Relaxed structures from a DFT study of a W vacancy near the interface of amorphous HfO2 on monolayer WSe2

They can include metastable forms and reference structures, such as a clean host or a free molecule. Learned potentials proposed many of the starting structures, and made any amorphous part.

A periodic cell (H16Hf100O208Se64W31), relaxed in HSE06+D3(BJ):
419
Lattice="13.1978 11.4296 0 -13.1978 11.4296 0 0 0 20.1295" pbc="T T T"
Se -2.767 3.604 1.55
Se 5.353 6.379 1.542
Se 7.062 9.241 1.493
Se 10.364 9.32 1.529
Se 8.842 12.191 1.527
Se -6.148 14.964 1.538
Se -2.79 14.975 1.543
Se -4.473 17.819 1.489
Se 3.738 3.535 1.614
Se 0.496 3.602 1.589
Se -4.479 6.455 1.555
Se -1.14 6.462 1.587
Se 2.11 6.476 1.614
Se -9.469 9.332 1.627
Se -6.116 9.312 1.583
Se -2.801 9.306 1.584
Se 0.494 9.316 1.62
Se -11.075 12.143 1.631
Se -4.459 12.135 1.553
Se -1.158 12.149 1.606
Se -7.801 12.156 1.615
Se 12.133 12.205 1.557
Se 0.471 15.008 1.606
Se 7.041 14.955 1.637
Se -1.163 17.868 1.551
Se 2.098 17.887 1.616
Se 5.371 17.857 1.599
Se 0.476 20.745 1.585
Se 3.761 9.397 1.686
Se 2.102 12.167 1.678
Se 3.721 14.998 1.665
Se 5.473 12.153 1.834
W 8.696 8.286 3.128
W 10.427 11.294 3.127
W -1.152 2.655 3.239
W -6.123 5.493 3.215
W -2.807 5.515 3.204
W 3.735 5.458 3.233
W 5.44 8.287 3.174
W -7.795 8.368 3.218
W -4.465 8.355 3.219
W -6.109 11.216 3.228
W -2.827 11.205 3.24
W -4.465 14.05 3.187
W -7.781 14.065 3.246
W 8.822 14.101 3.248
W -6.132 16.89 3.152
W -2.827 16.898 3.171
W 0.435 16.927 3.243
W -1.195 19.784 3.198
W 2.105 2.616 3.274
W 0.473 5.498 3.253
W -1.165 8.355 3.251
W 2.126 8.367 3.291
W -12.721 11.198 3.274
W -9.434 11.206 3.292
W 0.453 11.2 3.305
W -1.188 14.059 3.25
W 2.076 14.068 3.319
W 5.349 14.115 3.346
W 3.723 16.927 3.269
W 2.097 19.794 3.267
W 3.721 11.299 3.389
Se 7.074 9.331 4.7
Se 5.426 6.398 4.809
Se 10.294 9.342 4.778
Se 8.69 12.222 4.754
Se -6.089 15.024 4.833
Se -4.487 17.842 4.799
Se 5.418 17.891 4.842
Se 0.468 3.603 4.916
Se 3.753 3.571 4.902
Se -2.775 3.652 4.89
Se -4.468 6.444 4.851
Se 2.112 6.437 4.902
Se -1.182 6.451 4.901
Se -9.426 9.288 4.922
Se -6.124 9.303 4.868
Se -2.831 9.301 4.896
Se 0.465 9.287 4.945
Se 3.841 9.291 4.918
Se -11.088 12.148 4.944
Se -7.74 12.176 4.914
Se -4.471 12.176 4.879
Se -1.216 12.167 4.923
Se 11.999 12.176 4.894
Se -2.855 15.028 4.862
Se 7.118 15.035 4.884
Se 0.409 15.051 4.929
Se -1.233 17.89 4.867
Se 2.061 17.889 4.902
Se 0.421 20.716 4.909
Se 2.036 12.183 5.008
Se 3.692 15.071 4.966
Se 5.348 12.271 5.083
H -7.349 6.6 7.055
H 5.818 6.715 7.06
H 2.819 5.681 7.212
H 2.813 17.106 7.206
H -4.724 7.004 7.333
O -7.711 14.884 7.255
O 5.441 14.891 7.268
H -4.71 18.495 7.329
H 0.385 0.343 7.539
H 0.36 11.778 7.564
O 3.543 6.098 7.689
O 0.123 10.851 7.714
O 3.536 17.503 7.699
O 0.157 22.271 7.684
O 0.941 2.069 7.765
O -2.253 2.547 7.784
O 0.953 13.534 7.772
O -2.207 13.919 7.827
O -7.045 6.268 7.909
O 6.132 6.345 7.892
O -4.815 7.702 7.99
O 8.407 7.742 8.007
Hf 5.928 13.135 8.015
Hf -7.226 13.175 8.094
O -10.383 9.407 8.191
O 2.819 9.373 8.188
O -9.167 12.412 8.268
O 4.001 12.391 8.298
O -5.222 12.782 8.449
O 7.939 12.772 8.413
O -0.122 5.012 8.496
O 1.036 7.661 8.546
O -0.098 16.48 8.479
Hf -0.528 3.128 8.611
Hf -0.507 14.611 8.615
O 1.06 19.092 8.559
Hf 5.007 4.725 8.714
Hf 4.998 16.117 8.762
O -1.273 8.614 8.899
O 6.008 11.132 8.923
O -7.163 11.173 8.93
O -1.253 20.057 8.914
O -2.533 6.371 9.018
O -2.516 17.821 9.032
O 3.182 3.8 9.11
Hf 2.985 7.519 9.118
Hf 0.63 9.634 9.116
Hf -10.801 13.328 9.081
Hf 2.392 13.326 9.096
Hf 3.031 18.971 9.091
Hf 0.678 21.072 9.094
O 3.161 15.25 9.198
Hf -3.204 8.232 9.302
O -8.159 8.589 9.263
Hf -9.11 10.502 9.275
Hf 4.059 10.476 9.283
Hf -3.28 13.44 9.345
Hf 9.886 13.456 9.297
Hf -3.186 19.684 9.332
O 4.992 8.516 9.352
Hf -6.395 7.469 9.477
Hf 6.831 7.502 9.495
Hf -0.473 6.669 9.55
O -4.425 15.166 9.611
O 8.755 15.166 9.591
Hf -0.459 18.126 9.555
O -3.34 11.198 9.714
O 9.846 11.234 9.671
O 5.799 14.292 9.679
O -7.37 14.359 9.694
O -5.101 9.179 9.832
O -11.083 11.406 9.824
O 2.087 11.4 9.804
O 8.12 9.206 9.874
Hf -5.39 11.211 9.87
Hf 7.778 11.238 9.866
O -1.399 1.343 10.132
O 0.859 2.935 10.216
O 4.058 6.016 10.221
O 0.806 14.314 10.238
O 6.522 16.832 10.221
O -6.715 16.947 10.177
O 4.236 17.644 10.158
O -1.916 3.626 10.329
O -1.498 12.751 10.313
O -1.897 15.067 10.312
Hf -3.294 5.165 10.584
O 1.635 6.24 10.603
O 2.245 9.037 10.612
Hf -3.273 16.612 10.595
O 1.723 17.631 10.614
O 2.27 20.454 10.623
O -4.409 7.019 10.713
O -4.382 18.473 10.738
O -0.165 10.57 10.919
O -0.152 21.99 10.901
Hf 2.386 4.359 10.99
Hf -5.889 14.736 11.028
Hf 7.261 14.754 11.008
O -4.824 12.866 11.085
O 8.347 12.877 11.052
O 3.153 13.538 11.138
O -9.995 13.581 11.105
Hf 2.305 15.723 11.055
O -0.085 8.012 11.182
O -2.719 8.967 11.207
Hf 11.166 11.153 11.243
O -0.048 19.415 11.191
O -2.692 20.432 11.231
O -8.875 10.761 11.337
O 4.287 10.761 11.346
O -1.644 6.066 11.376
Hf -2.064 11.08 11.359
O -1.627 17.495 11.39
O -6.804 7.842 11.56
O 6.385 7.85 11.593
O -6.113 10.485 11.685
O 7.06 10.499 11.696
Hf -0.543 2.656 11.768
Hf -11.531 10.943 11.844
Hf 1.671 10.997 11.828
Hf -0.611 14.029 11.814
Hf 5.226 6.066 11.896
Hf 5.252 17.497 11.903
O -4.376 4.329 12.101
Hf 1.71 7.732 12.117
Hf -4.739 8.729 12.058
Hf 8.459 8.778 12.089
O -4.356 15.778 12.11
Hf 1.756 19.128 12.128
O -6.921 13.318 12.281
O 6.284 13.325 12.313
O 3.756 16.147 12.347
O 0.894 4.217 12.378
O 3.765 4.683 12.395
Hf -8.826 12.704 12.406
Hf 4.382 12.693 12.419
O 0.825 15.6 12.401
O 3.806 7.804 12.469
O -6.862 15.869 12.508
O 3.845 19.237 12.486
Hf -7.901 9.363 12.602
Hf 5.274 9.373 12.61
O 11.216 12.721 12.58
O 6.295 15.838 12.568
O 0.73 1.215 12.651
Hf -1.498 7.628 12.654
O 0.737 12.651 12.655
Hf -1.477 19.073 12.66
O -1.948 12.627 12.783
O -3.824 10.649 12.882
O 9.355 10.647 12.905
Hf -5.568 11.942 13.118
Hf 7.633 11.939 13.148
O 1.347 9.49 13.16
O 1.382 20.865 13.172
O -1.39 3.687 13.328
O -10.268 11.588 13.323
O 2.929 11.596 13.342
O -1.492 15.115 13.313
O -3.448 8.025 13.497
O 0.455 18.406 13.541
O -3.446 19.509 13.546
O 0.445 7.05 13.57
O -7.599 11.286 13.615
O 5.581 11.281 13.629
O -6.024 8.914 13.685
O 7.142 8.949 13.72
O -1.29 9.497 13.672
O -4.654 13.68 13.78
O 8.598 13.652 13.792
O -1.209 20.858 13.761
Hf 7.865 15.624 13.931
Hf -5.354 15.662 13.924
O -9.522 13.888 13.977
O 3.68 13.908 13.963
Hf 0.047 5.02 14.133
O -5.191 6.193 14.109
O -1.746 6.168 14.144
O 5.223 6.297 14.061
Hf -0.054 16.432 14.107
O -1.794 17.622 14.147
O -5.228 17.657 14.12
O 5.285 17.742 14.062
Hf -2.628 2.365 14.206
Hf -2.695 13.807 14.276
Hf 4.269 4.34 14.424
Hf 4.343 15.771 14.399
Hf -11.341 12.942 14.451
Hf 1.863 12.972 14.452
O 2.678 5.577 14.603
O -8.334 8.985 14.628
O 4.795 8.994 14.635
O 2.784 17.007 14.613
O 0.68 3.104 14.849
Hf 10.304 9.944 14.783
Hf -2.957 10.015 14.779
O 0.617 14.507 14.825
Hf 0.341 9.428 15.047
O -3.594 4.222 15.145
Hf -6.52 7.53 15.086
Hf 6.603 7.55 15.085
O -5.51 11.347 15.101
O 7.644 11.453 15.15
O 10.563 11.974 15.086
O -6.968 15.276 15.055
O 6.277 15.284 15.107
Hf 0.399 20.754 15.141
Hf -3.428 6.468 15.159
Hf 3.475 7.283 15.244
O -3.606 15.685 15.15
Hf -3.47 17.91 15.19
O -3.017 12.064 15.327
Hf 3.57 18.709 15.26
O -11.981 11.231 15.442
O 1.222 11.247 15.439
Hf -7.556 10.722 15.558
Hf 5.605 10.751 15.592
O 2.022 8.571 15.774
O 2.226 20.088 15.779
O -3.023 8.336 15.933
O -1.269 10.323 16.012
O -2.98 19.713 16.013
O -1.715 2.594 16.093
O -1.732 14.006 16.125
O -0.088 16.563 16.11
O -0.054 5.167 16.162
O -1.226 21.572 16.184
O -5.214 6.842 16.446
O 7.922 6.917 16.441
O -7.946 7.098 16.423
O 5.157 7.097 16.399
O 2.292 2.055 16.468
O 4.223 3.97 16.53
O 2.262 13.514 16.464
O 4.24 15.384 16.512
O -6.494 9.357 16.601
O -7.115 12.556 16.642
O 6.601 9.391 16.669
O 6.035 12.563 16.723
O -0.008 19.261 16.654
O -9.159 11.065 16.814
O 3.986 11.096 16.833
Hf 0.222 3.199 16.907
O -0.342 8.011 16.865
O 9.564 10.637 16.949
Hf -4.884 12.19 16.931
O -5.067 14.266 16.866
O 8.103 14.273 16.939
Hf 0.209 14.635 16.893
Hf 11.415 11.979 17.034
Hf 8.217 12.187 17.041
Hf -7.008 14.779 17.042
O -2.984 5.8 17.084
O 2.919 6.588 17.07
Hf 6.181 14.826 17.104
O -3.106 17.25 17.145
O 3.02 18.005 17.089
O -3.576 10.582 17.187
Hf -1.819 11.988 17.16
Hf -3.122 3.688 17.25
Hf -3.113 15.15 17.303
Hf -11.25 11.556 17.395
Hf 1.926 11.589 17.408
O 0.074 1.161 17.57
O 0.065 12.613 17.605
Hf 1.646 7.992 17.837
Hf -2.374 8.882 17.794
Hf -0.753 17.615 17.827
Hf 1.761 19.423 17.825
Hf -0.842 6.089 17.914
O 9.952 13.049 17.913
Hf -2.625 20.415 17.88
O -3.242 13.101 18.019
O -6.76 16.544 17.992
Hf 3.205 3.082 18.071
Hf 3.192 14.568 18.062
O -1.302 15.575 18.143
O 6.47 16.564 18.069
O -1.312 4.065 18.169
Hf 4.684 6.433 18.202
Hf 4.778 17.904 18.244
Hf -5 6.431 18.326
O 1.38 9.947 18.297
O 1.405 15.222 18.337
Hf -5.09 17.82 18.294
O 1.392 21.357 18.279
O 1.411 3.725 18.372
Hf -8.105 11.912 18.418
O -5.877 11.478 18.54
Hf 5.028 11.95 18.472
O -4.31 8.365 18.613
Hf -6.085 9.428 18.552
O 7.273 11.434 18.626
O -7.976 13.989 18.644
O 8.772 8.384 18.659
Hf 6.92 9.384 18.68
O -1.434 10.517 18.705
O 5.188 14.022 18.688
O 11.536 10.633 18.755
O -10.077 12.534 18.781
O 3.071 12.589 18.792
O -1.832 18.943 18.819
O -4.177 4.57 18.945
O 0.783 6.595 18.887
O -1.951 7.369 18.938
O 6.383 7.428 18.895
O -6.697 7.491 18.924
H -0.485 10.394 18.879
O 0.825 18.053 18.875
O 3.553 8.023 18.972
O -4.252 15.974 18.956
O 3.667 19.501 18.971
H -0.744 21.91 19.016
O 3.592 4.937 19.143
H 2.671 5.241 19.232
H -9.023 8.901 19.175
H 4.021 8.86 19.206
O -7.903 10.084 19.181
O 5.138 10.106 19.219
O 3.636 16.399 19.152
H 2.725 16.733 19.236
H -4.787 15.39 19.502
H 8.477 15.424 19.491

A periodic cell (H16Hf100O208Se64W31, charge -1, net moment 1 μB), relaxed in HSE06+D3(BJ):
419
Lattice="13.1978 11.4296 0 -13.1978 11.4296 0 0 0 20.1295" pbc="T T T"
Se -2.75 3.616 1.543
Se 5.338 6.394 1.549
Se 7.038 9.293 1.509
Se 10.339 9.333 1.548
Se 8.876 12.216 1.519
Se -6.162 14.967 1.535
Se -2.812 14.975 1.542
Se -4.496 17.835 1.489
Se -1.184 17.869 1.546
Se 3.733 3.535 1.614
Se 0.499 3.602 1.59
Se -4.492 6.445 1.551
Se -1.147 6.462 1.585
Se 2.099 6.465 1.615
Se -9.481 9.326 1.626
Se -6.13 9.306 1.58
Se -2.819 9.302 1.583
Se 0.47 9.313 1.619
Se -11.078 12.14 1.632
Se -4.475 12.132 1.551
Se -1.179 12.147 1.6
Se -7.811 12.153 1.614
Se 12.136 12.208 1.559
Se 7.04 14.929 1.633
Se 0.446 15.005 1.597
Se 3.693 14.997 1.646
Se 5.358 17.845 1.59
Se 2.079 17.883 1.613
Se 0.457 20.741 1.587
Se 3.709 9.381 1.659
Se 2.083 12.159 1.673
Se 5.429 12.16 1.782
W 8.652 8.292 3.145
W 10.444 11.298 3.139
W -1.147 2.661 3.238
W -6.138 5.478 3.204
W -2.811 5.517 3.202
W 3.726 5.454 3.235
W -4.481 8.347 3.215
W 5.388 8.323 3.166
W -7.808 8.356 3.213
W -6.122 11.21 3.226
W -2.844 11.203 3.237
W -4.484 14.047 3.185
W -7.79 14.063 3.245
W -1.209 14.054 3.245
W 8.852 14.096 3.234
W -6.142 16.891 3.152
W -2.844 16.9 3.167
W 0.413 16.922 3.238
W -1.214 19.776 3.2
W 2.105 2.614 3.275
W 0.462 5.497 3.254
W -1.183 8.352 3.25
W 2.105 8.358 3.287
W -12.721 11.2 3.274
W -9.44 11.2 3.291
W 0.429 11.202 3.298
W 2.055 14.07 3.306
W 5.307 14.082 3.316
W 3.708 16.918 3.258
W 2.084 19.79 3.264
W 3.7 11.242 3.366
Se 7.07 9.356 4.691
Se -4.488 6.43 4.844
Se 5.417 6.424 4.801
Se 10.282 9.348 4.783
Se 8.747 12.245 4.777
Se -6.102 15.026 4.832
Se 7.108 14.994 4.846
Se -4.5 17.841 4.802
Se 5.407 17.874 4.834
Se 0.468 3.603 4.918
Se 3.749 3.571 4.904
Se -2.771 3.658 4.889
Se 2.1 6.431 4.9
Se -1.194 6.453 4.901
Se -9.436 9.278 4.918
Se -6.139 9.294 4.863
Se -2.851 9.297 4.893
Se 0.444 9.288 4.939
Se 3.8 9.281 4.925
Se -11.088 12.144 4.945
Se -7.748 12.172 4.914
Se -4.486 12.173 4.876
Se -1.232 12.165 4.92
Se 12.014 12.182 4.897
Se -2.872 15.027 4.855
Se 0.391 15.044 4.921
Se -1.252 17.884 4.866
Se 2.046 17.88 4.892
Se 0.407 20.71 4.905
Se 2.034 12.175 4.986
Se 5.362 12.247 5.042
Se 3.675 15.058 4.951
H -7.333 6.582 7.046
H 5.851 6.685 7.045
H 2.863 5.747 7.127
H 2.846 17.148 7.137
H -4.731 7.019 7.319
O -7.721 14.883 7.26
O 5.424 14.887 7.262
H -4.72 18.523 7.313
H 0.38 0.343 7.535
H 0.357 11.778 7.554
O 3.547 6.107 7.7
O 0.115 10.856 7.724
O 3.537 17.508 7.7
O 0.152 22.274 7.691
O 0.937 2.067 7.769
O -2.26 2.552 7.784
O 0.95 13.534 7.774
O -2.214 13.918 7.831
O -7.041 6.26 7.908
O 6.143 6.334 7.896
O -4.82 7.706 7.988
O 8.4 7.753 8.01
Hf 5.923 13.127 7.988
Hf -7.23 13.173 8.09
O -10.39 9.406 8.194
O 2.806 9.374 8.199
O -9.171 12.411 8.272
O 3.997 12.389 8.298
O 7.933 12.77 8.411
O -0.13 5.01 8.508
O -5.227 12.782 8.452
O -0.107 16.478 8.488
Hf -0.535 3.124 8.61
O 1.029 7.66 8.551
Hf -0.511 14.609 8.614
O 1.052 19.092 8.56
Hf 5.002 4.724 8.716
Hf 4.993 16.11 8.756
O -1.279 8.614 8.902
O 6.003 11.13 8.92
O -7.168 11.171 8.93
O -1.259 20.059 8.918
O -2.539 6.371 9.02
O -2.523 17.824 9.035
O 3.179 3.798 9.117
Hf 2.977 7.517 9.12
Hf 0.627 9.635 9.116
Hf -10.805 13.328 9.082
Hf 2.389 13.324 9.094
Hf 3.024 18.967 9.088
Hf 0.674 21.072 9.094
O 3.155 15.248 9.2
Hf -3.209 8.231 9.3
O -8.163 8.587 9.264
Hf -9.115 10.5 9.276
Hf 4.056 10.477 9.286
Hf -3.286 13.441 9.347
Hf 9.875 13.454 9.289
Hf -3.193 19.687 9.331
O 4.987 8.515 9.353
Hf -6.4 7.466 9.474
Hf 6.825 7.501 9.494
Hf -0.479 6.67 9.553
O -4.432 15.166 9.615
O 8.748 15.165 9.59
Hf -0.466 18.127 9.556
O -3.347 11.198 9.717
O 9.836 11.234 9.669
O 5.8 14.287 9.666
O -7.373 14.357 9.695
O -5.107 9.179 9.834
O -11.087 11.406 9.828
O 2.084 11.401 9.81
O 8.112 9.207 9.882
Hf -5.397 11.212 9.871
Hf 7.768 11.241 9.867
O -1.404 1.342 10.122
O 0.854 2.933 10.218
O 4.053 6.019 10.223
O 0.8 14.311 10.239
O 6.514 16.83 10.222
O -6.722 16.946 10.186
O 4.228 17.641 10.155
O -1.924 3.624 10.332
O -1.504 12.749 10.315
O -1.906 15.065 10.314
Hf -3.301 5.162 10.584
O 1.63 6.241 10.608
O 2.235 9.039 10.622
Hf -3.28 16.613 10.595
O 1.715 17.631 10.615
O 2.263 20.455 10.625
O -4.418 7.017 10.71
O -4.389 18.474 10.738
O -0.173 10.567 10.921
O -0.158 21.99 10.902
Hf 2.38 4.36 10.991
Hf -5.898 14.738 11.031
Hf 7.251 14.75 11.003
O -4.831 12.866 11.088
O 8.338 12.877 11.05
O 3.151 13.539 11.139
O -10.001 13.58 11.109
Hf 2.298 15.721 11.053
O -0.093 8.008 11.188
O -2.726 8.966 11.207
Hf 11.16 11.155 11.236
O -0.056 19.416 11.193
O -2.7 20.436 11.233
O -8.879 10.759 11.338
O 4.286 10.758 11.35
O -1.654 6.063 11.379
Hf -2.071 11.079 11.36
O -1.634 17.494 11.393
O -6.81 7.84 11.559
O 6.379 7.851 11.598
O -6.119 10.485 11.686
O 7.051 10.5 11.702
Hf -0.551 2.655 11.765
Hf -11.539 10.941 11.846
Hf 1.662 10.991 11.83
Hf -0.617 14.027 11.814
Hf 5.22 6.069 11.9
Hf 5.245 17.495 11.9
O -4.385 4.327 12.1
Hf 1.704 7.73 12.123
Hf -4.746 8.726 12.056
Hf 8.451 8.779 12.093
O -4.365 15.784 12.112
Hf 1.75 19.127 12.128
O -6.929 13.318 12.283
O 6.276 13.321 12.316
O 3.747 16.147 12.346
O 0.886 4.215 12.378
O 3.758 4.685 12.396
Hf -8.832 12.702 12.407
Hf 4.375 12.688 12.421
O 0.818 15.597 12.399
O 3.8 7.806 12.476
O -6.872 15.868 12.515
O 3.84 19.235 12.486
Hf -7.905 9.361 12.603
Hf 5.27 9.373 12.622
O 11.205 12.724 12.57
O 6.285 15.834 12.566
O 0.722 1.213 12.651
Hf -1.506 7.626 12.657
O 0.728 12.648 12.656
Hf -1.483 19.072 12.662
O -1.956 12.627 12.783
O -3.83 10.648 12.883
O 9.343 10.645 12.915
Hf -5.575 11.943 13.118
O 1.336 9.486 13.166
Hf 7.622 11.935 13.158
O 1.375 20.863 13.172
O -1.399 3.686 13.326
O -10.275 11.586 13.324
O 2.919 11.592 13.342
O -1.501 15.115 13.31
O -3.458 8.019 13.494
O 0.449 18.401 13.537
O -3.45 19.509 13.547
O 0.437 7.044 13.572
O -7.605 11.284 13.616
O 5.571 11.278 13.643
O -6.029 8.912 13.685
O 7.137 8.948 13.727
O -1.299 9.493 13.677
O 8.592 13.648 13.792
O -4.662 13.683 13.779
O -1.212 20.853 13.767
Hf 7.856 15.62 13.928
Hf -5.359 15.667 13.928
O -9.527 13.887 13.977
O 3.67 13.906 13.963
Hf 0.037 5.017 14.132
O -5.201 6.188 14.112
O -1.756 6.164 14.146
O 5.221 6.3 14.066
Hf -0.061 16.43 14.104
O -1.8 17.622 14.149
O -5.234 17.661 14.128
O 5.279 17.74 14.062
Hf -2.634 2.362 14.203
Hf -2.703 13.808 14.276
Hf 4.269 4.339 14.423
Hf 4.335 15.769 14.397
Hf -11.348 12.942 14.451
Hf 1.855 12.969 14.453
O 2.678 5.573 14.606
O -8.338 8.985 14.628
O 4.792 8.992 14.648
O 2.777 17.006 14.611
O 0.669 3.101 14.847
Hf 10.3 9.942 14.786
Hf -2.968 10.016 14.783
O 0.607 14.503 14.82
O -3.604 4.219 15.143
Hf -6.526 7.529 15.089
Hf 6.6 7.554 15.101
Hf 0.331 9.424 15.056
O -5.516 11.348 15.101
O 10.584 11.968 15.071
O -6.97 15.28 15.061
O 6.269 15.277 15.105
Hf 0.393 20.752 15.146
Hf -3.438 6.465 15.16
Hf 3.473 7.279 15.25
O 7.631 11.463 15.161
O -3.613 15.685 15.152
Hf -3.474 17.912 15.197
O -3.023 12.065 15.325
Hf 3.565 18.707 15.258
O -11.989 11.232 15.441
O 1.215 11.245 15.442
Hf -7.562 10.722 15.561
Hf 5.597 10.75 15.614
O 2.018 8.568 15.773
O 2.226 20.09 15.775
O -3.032 8.335 15.931
O -1.279 10.324 16.013
O -2.995 19.717 16.019
O -1.725 2.594 16.091
O -1.74 14.007 16.123
O -0.095 16.559 16.106
O -0.06 5.165 16.159
O -1.23 21.565 16.194
O -5.22 6.842 16.448
O -7.952 7.1 16.424
O 5.152 7.089 16.408
O 2.282 2.055 16.466
O 4.217 3.962 16.527
O 7.918 6.904 16.453
O 2.251 13.515 16.463
O 4.231 15.383 16.508
O -6.499 9.359 16.604
O -7.12 12.555 16.644
O -0.005 19.251 16.639
O 6.595 9.393 16.688
O 6.024 12.562 16.746
O -9.166 11.067 16.812
O 3.976 11.098 16.847
Hf 0.213 3.197 16.906
O -0.348 8.012 16.855
O 9.558 10.646 16.933
Hf -4.893 12.192 16.933
O -5.075 14.266 16.867
O 8.092 14.271 16.939
Hf 0.203 14.633 16.891
Hf 11.408 11.979 17.029
Hf -7.014 14.783 17.049
O -2.991 5.797 17.081
O 2.912 6.583 17.073
Hf 8.204 12.186 17.058
Hf 6.171 14.826 17.106
O -3.093 17.25 17.144
O 3.014 18.003 17.085
Hf -3.133 3.686 17.25
O -3.586 10.583 17.181
Hf -1.826 11.99 17.161
Hf -3.119 15.153 17.304
Hf -11.258 11.555 17.394
Hf 1.923 11.589 17.411
O 0.066 1.161 17.569
O 0.056 12.613 17.604
Hf 1.639 7.992 17.837
Hf -2.385 8.883 17.793
Hf -0.762 17.613 17.821
Hf 1.755 19.419 17.822
Hf -0.85 6.087 17.909
O 9.944 13.05 17.907
Hf -2.644 20.422 17.889
O -3.25 13.101 18.018
O -6.773 16.543 18.003
Hf 3.196 3.082 18.071
Hf 3.182 14.574 18.064
O -1.307 15.572 18.141
O 6.462 16.568 18.064
O -1.32 4.064 18.165
Hf 4.673 6.435 18.216
Hf 4.771 17.906 18.246
Hf -5.008 6.431 18.331
O 1.367 9.947 18.291
O 1.395 15.229 18.331
Hf -5.106 17.825 18.313
O 1.387 21.353 18.268
O 1.402 3.725 18.368
Hf -8.113 11.913 18.421
O -5.884 11.48 18.542
Hf 5.018 11.961 18.504
O -4.317 8.366 18.61
Hf -6.093 9.43 18.559
O 7.266 11.435 18.646
O -7.985 13.989 18.644
O 8.76 8.386 18.663
Hf 6.905 9.389 18.723
O -1.447 10.518 18.703
O 5.175 14.037 18.691
O 11.505 10.647 18.758
O -10.085 12.533 18.778
O 3.058 12.598 18.793
O -1.827 18.957 18.807
O -4.185 4.57 18.941
O 0.773 6.594 18.88
O -1.959 7.368 18.93
O 6.373 7.428 18.903
O -6.704 7.492 18.923
H -0.499 10.396 18.887
O 0.818 18.05 18.868
O 3.541 8.029 18.963
O -4.258 15.978 18.95
O 3.658 19.504 18.964
O 3.581 4.932 19.141
O 3.623 16.406 19.145
H -0.786 21.93 19.055
H 2.661 5.236 19.24
H -9.033 8.903 19.173
H 4.005 8.866 19.205
O -7.914 10.083 19.175
O 5.115 10.104 19.218
H 2.713 16.74 19.236
H -4.777 15.397 19.516
H 8.486 15.43 19.511
